According to rev-vdW-DF2//r²SCAN+rVV10, the etch step *OH + *OH → *O + H2O(g) (H2O forming from OH and a neighbouring OH; once the site has reacted with 2 HBr) on clean IrO₂(110) (1.20 nm² supercell) (remark: not checked against measurements; a structure isn't fully relaxed; its electronic state is in doubt; the initial surface may have a lower form) has a reaction energy (to the separated products) of 3.24 eV.
At the optB88-vdW//rev-vdW-DF2 level, the reaction Mo(PF3)4* → Mo(PF3)3* + PF3* on Si-terminated Mo5Si3(110) (remark: this method puts whole depositions too far uphill) shows a reaction energy (each species adsorbed separately) of -0.86 eV.
At the rev-vdW-DF2 level, breakdown of CH₃N(CH₃)CH₂CH₂NCH₂ already adsorbed on Co/Si-terminated CoSi₂(110) into CH₃N(CH₃)CH₂CH₂N* and CH₂* (remark: not checked against measurements) shows a reaction energy (each species adsorbed separately) of -0.88 eV.
At the r²SCAN+rVV10//rev-vdW-DF2 level, the elementary step CH₂OH* → CH₂* + OH* on the Al-terminated D0₂₃-ZrAl₃(110) slab (remark: not checked against measurements) shows a reaction energy (each species adsorbed separately) of -1.97 eV.
At the rev-vdW-DF2 level, the reaction Al(N(CH3)2)3* + RuCl2(CO)3* → Al(N(CH3)2)3Cl* + RuCl(CO)3* on Al/Ru-terminated RuAl(110) (remark: this method puts whole depositions too far uphill) shows a reaction energy (each species adsorbed separately) of -0.44 eV.
At the r²SCAN+rVV10 level, the ligand transfer F* + SOCl2 → Cl* + SOFCl, which hands Cl to a top Ga atom (originally bonded to 5 F) on 5-coordinated surface site of GaF₃ (011̄2) (2.01 nm² supercell) (remark: not checked against measurements; the ligand ends on another atom) shows a reaction energy (from the most strongly bound state found to the separated products) of 1.34 eV.
At the PBE0-D3(BJ) on r²SCAN+rVV10 geometries level, the reaction Si-O + NH3 → Si-NH2 + H-O of one molecule with one Si-O bond in amorphous SiO2 of low density (at one 1.63 Å bond picked as typical, with the attacked Si bonded to 4 O, and the leaving O to 2 Si at an angle of 136° to the bond) (remark: the same calculation in r2SCAN+rVV10 missed its lab check on reaction energies; the glass is a bond-switching model) shows a reaction energy (from the free gas and the empty glass, negative if favourable) of 0.85 eV.
According to optB88-vdW//rev-vdW-DF2, H₂* + F* → HF* + H* on Ir(211) (14.6 F/nm² precoverage) (supercell area of 1.09 nm²) (remark: not checked against measurements; the layer rearranges into a higher form than its reference, and a lower one may exist; an adsorbed state may be short-lived; the layer rearranges into a lower form than its reference; the layer has a lower arrangement that the search missed) has a reaction energy (each species adsorbed separately) of -1.52 eV.
According to HSE06-D3(BJ)//r²SCAN+rVV10, the reaction GaCl3(g) + H* → GaCl2* + HCl(g) (exchange with a surface group; the molecule's Cl atom bonds to the surface group's H atom, and the rest of the molecule stays on the surface) at a surface N atom on AlN(0001̄) covered with H (3/4 of top-layer atoms capped by H, 1.00 nm² supercell) (remark: not checked against measurements) has a reaction energy (from the separated reactants to the separated products) of -0.52 eV.
According to r²SCAN+rVV10, the etch step (*Ge)2GeCl2 + Cl(g) → (*Ge)GeCl3 + *Ge• (Cl• breaking the Ge-Ge back bond; once the site has reacted with 1 HCl) on Ge(111) capped by a monolayer of H, one on each topmost Ge (1.25 nm² supercell) (remark: not checked against measurements; its electronic state is in doubt; without the halogen atom's spin-orbit coupling) has a reaction energy (from the separated reactants to the product) of -1.73 eV.
According to rev-vdW-DF2 on r²SCAN+rVV10 geometries, the reaction Si-O + H2 → Si-H + H-O of one molecule with one Si-O bond in amorphous SiOₓ with x = 1.75 (modelled as Si40O70) (lowest found in a search over such bonds) (remark: the same calculation in r2SCAN+rVV10 missed its lab check on reaction energies; the glass is a bond-switching model) has a reaction energy (from the free gas and the empty glass, negative if favourable) of 0.48 eV.
At the r²SCAN+rVV10 level, the etch step *RuO2F + *F → RuO2F2(g) (the Ru is an adatom, and takes F from the terrace) on Ru(10-10) with 1.1 F per nm² on its terrace (0.92 nm² cell) (remark: not checked against measurements; r2SCAN+rVV10's magnetism here may be an artefact; the initial surface has a lower form) shows a reaction energy (to the separated products) of 7.01 eV and a reaction energy (to the adsorbed product in its lowest form found) of 0.05 eV.
At the rev-vdW-DF2 level, the reaction SiH3Cl* → SiH3* + Cl* on Si-terminated PtSi(011) (axes b < a < c) precovered with 6.3 Cl per nm² (supercell area of 1.58 nm²) (remark: not checked against measurements; the layer rearranges into a higher form than its reference, and a lower one may exist; the surface itself rearranges) shows a reaction energy (each species adsorbed separately) of 0.55 eV.
According to RPBE//rev-vdW-DF2, the reaction Mo(OH)Cl4* + H* → MoCl4* + H2O* on Mo/Si-terminated tetragonal MoSi2(110) (remark: this method puts whole depositions too far uphill) has a reaction energy (each species adsorbed separately) of -0.09 eV.
At the r²SCAN+rVV10 level, the reaction Sn-O + H2O → Sn-OH + H-O of one molecule with one Sn-O bond in amorphous ZnSnO3 (at one 2.13 Å bond picked as typical, with the attacked Sn bonded to 6 O, and the leaving O to 1 Zn and 2 Sn at angles of 102° and 134° to the bond) (remark: this method missed its lab check on reaction energies; a learned potential made the glass; other bonds change too; the search is unsure in glasses with a metal; the molecule falls apart with no barrier; the attacked bond doesn't fully break) shows a reaction energy (from the free gas and the empty glass, negative if favourable) of 1.12 eV.
According to r²SCAN+rVV10//rev-vdW-DF2, the reaction H₂O* + Cl* → HCl* + OH* on Mo(321) precovered with 7.2 Cl per nm² (supercell area of 1.11 nm²) (remark: not checked against measurements) has a reaction energy (each species adsorbed separately) of 0.86 eV.
According to PBE0-D3(BJ) on r²SCAN+rVV10 geometries, the reaction Si-O + HCl → Si-Cl + H-O of one molecule with one Si-O bond in amorphous Si₄O₅N₂ network (one bond chosen as representative, 1.64 Å long, coordination 3 O + 1 N at the attacked Si and 2 Si at the leaving O, angle at that O 117°) (remark: the same calculation in r2SCAN+rVV10 missed its lab check on reaction energies; a learned potential made the glass) has a reaction energy (from the free gas and the empty glass, negative if favourable) of 1.19 eV.
At the rev-vdW-DF2//r²SCAN+rVV10 level, the reaction NH2* → NH* + H* (ligand's decomposition on a metal; following NH3 → NH2* + H) on clean rhodium (111) surface (0.99 nm² supercell) (remark: not checked against measurements; its electronic state is in doubt; r2SCAN+rVV10's magnetism here may be an artefact) shows a reaction energy of -0.19 eV.
According to r²SCAN+rVV10, the reaction Si-C + HBr → Si-Br + H-C of one molecule with one Si-C bond in amorphous silicon oxycarbide with 9% C and no H (modelled as Si42C10O64) (at one 1.89 Å bond picked as typical, with the attacked Si bonded to 2 O and 2 C, and the leaving C to 4 Si at angles of 82°, 112° and 120° to the bond) (remark: this method missed its lab check on reaction energies; the glass is a bond-switching model) has a reaction energy (from the free gas and the empty glass, negative if favourable) of 1.30 eV.
According to RPBE//rev-vdW-DF2, the reaction Al(CH3)Cl2* → AlCl2* + CH3* on Al/Cu-terminated η2-CuAl(001) (axes b < c < a) (remark: this method puts whole depositions too far uphill) has a reaction energy (each species adsorbed separately) of 0.43 eV.
At the r²SCAN+rVV10//rev-vdW-DF2 level, the reaction Ni(acac)* + H* → Ni* + Hacac* on Ni/Si-terminated NiSi(010) (axes b < a < c) (Hacac: acetylacetone (enol), acac: acetylacetonate) (remark: this method puts whole depositions too far uphill) shows a reaction energy (each species adsorbed separately) of -0.39 eV.
At the r²SCAN+rVV10 level, the reaction Ge-S + NH3 → Ge-NH2 + H-S of one molecule with one Ge-S bond in amorphous GeS₂ network (site selected as typical, Ge–S distance 2.23 Å, first shell of 4 S for the attacked Ge and 2 Ge for the leaving S, Ge–S–Ge = 109°) (remark: this method missed its lab check on reaction energies; a learned potential made the glass; other bonds change too) shows a reaction energy (from the free gas and the empty glass, negative if favourable) of 0.48 eV.
At the r²SCAN+rVV10//rev-vdW-DF2 level, the reaction Al(CH3CH(CH2)CH3)I2* → Al(CH3CH(CH2)CH3)I* + I* on Al/Cu-terminated θ-CuAl2(101) (remark: this method puts whole depositions too far uphill) shows a reaction energy (each species adsorbed separately) of -0.09 eV.
According to PBE0-D3(BJ) on r²SCAN+rVV10 geometries, the reaction Ge-Ge + H2O → Ge-OH + H-Ge of one molecule with one Ge-Ge bond in amorphous GeSe network (lowest-lying among such bonds considered) (remark: the same calculation in r2SCAN+rVV10 missed its lab check on reaction energies; a learned potential made the glass) has a reaction energy (from the free gas and the empty glass, negative if favourable) of 0.24 eV.
According to r²SCAN+rVV10, the etch step (*N)(*O)2Si(NH2) + HF(g) + HF(g) → (*O)2SiF(NH2) + *NH + HF(g) (HF breaking the Si-N back bond, with a second HF as the proton's relay) on amorphous Si₂N₂O surface with 1.7 NH₂/nm², 3.4 OH/nm² and 3.4 NH/nm² (fourfold-coordinated Si, initially 1.63/1.64 Å from its O neighbors and 1.71/1.72 Å from its N neighbors, 1.72 Å bond dissociates, 1.18 nm² simulation cell) (remark: not checked against measurements; its edge-sharing tetrahedra may be unusually reactive; one patch of a glass that a learned potential made; one site of one small amorphous model; the surface is metastable, as it has a lower form) has a reaction energy (from the separated reactants to the separated products) of -0.56 eV, a reaction energy (from the separated reactants to the adsorbed products, before desorption) of -1.14 eV and a desorption energy of the gaseous product of 0.59 eV.
At the r²SCAN+rVV10 level, the etch step (*Si)2(*SiH)SiH + F2(g) → (*Si)2SiHF + *SiHF (F2 breaking the Si-Si dimer bond; biaxially strained by -2%) on H-terminated Si(100)-(2×1) (one H per dimer atom) (cell area 1.14 nm²) (remark: not checked against measurements; the molecule's second half may instead land elsewhere or escape) shows a reaction energy (from the separated reactants to the product) of -7.80 eV.
At the HSE06-D3(BJ)//r²SCAN+rVV10 level, the etch step *AlF + HF(g) → *AlF-F + H (on 1 O), where F is shared with Al (HF splitting its H-F bond; once the site has reacted with 1 HF) on clean (11̄02) face of α-phase Al₂O₃ (cell area 1.22 nm²) (remark: not checked against measurements) shows a reaction energy (from the separated reactants to the product) of -1.05 eV.
According to r²SCAN+rVV10//rev-vdW-DF2, Al–CH₃CH(CH₂)CH₃ bond scission in adsorbed Al(CH₃CH(CH₂)CH₃)2(EtCp) giving Al(CH₃CH(CH₂)CH₃)(EtCp)* + CH₃CH(CH₂)CH₃* on Ni₂Al₃(101̄1) with Al termination (remark: this method puts whole depositions too far uphill; an adsorbate's ring lies on the surface, and has nearly left its metal) has a reaction energy (each species adsorbed separately) of -0.35 eV.
According to RPBE//rev-vdW-DF2, the Langmuir–Hinshelwood reaction between SiH₄* and Br* giving SiH₃* and HBr* on Si-terminated HfSi(210) (axis convention b < c < a) (remark: not checked against measurements) has a reaction energy (each species adsorbed separately) of 1.46 eV.
According to optB88-vdW//rev-vdW-DF2, SiH₄* → SiH₃* + H* on the Ni-terminated (100) surface of δ-Ni₂Si (b < a < c setting) with 5.7 CO/nm² preadsorbed (supercell area of 1.05 nm²) (remark: not checked against measurements; the layer rearranges into a higher form than its reference, and a lower one may exist; it may split as it lands) has a reaction energy (each species adsorbed separately) of 0.06 eV.
According to rev-vdW-DF2//r²SCAN+rVV10, the etch step (*N)2SiF2 + HF(g) → (*N)SiF3 + *NH (HF breaking the Si-N back bond, with a neighbouring group of the surface as the proton's relay; once the site has reacted with 1 HF) on (101̄0) surface of β-Si₃N₄ terminated by NH₂ (4.5 nm⁻²) and NH (4.5 nm⁻²) (cell area 1.32 nm²) (remark: not checked against measurements; other bonds change too) has a reaction energy (from the separated reactants to the product, at the best site found) of -1.06 eV.
At the optB88-vdW//rev-vdW-DF2 level, SiI₃OCH(CH₃)₂(ads) → CH₃CH(CH₃)O(ads) + SiI₃(ads) on C54-TiSi₂(131), Si/Ti-terminated, Miller indices referred to axes a < b < c (remark: not checked against measurements; an adsorbate has partly split) shows a reaction energy (each species adsorbed separately) of -0.97 eV.